Calculated properties

m-zirconium dioxide, Re(Zr) center, total magnetic moment 1 μB for q = +2 and 2 μB for q = +1; HISS (remark: the host also self-traps holes; such values missed their lab check); vertical emission energy if radiative (hole capture at charge +1): 1.21 eV; vertical photoionization energy (hole release from charge +2): 3.38 eV